Calculations on Zr at the Σ19 (116)[1-10] symmetric tilt grain boundary in bcc Mo (substituting on the most compressed Mo site, one solute atom per 0.61 nm²) with r²SCAN (remark: this method missed its lab check) yield a solute segregation energy, referenced to a substitutional site in bulk Mo (negative values favour segregation) of 0.74 eV.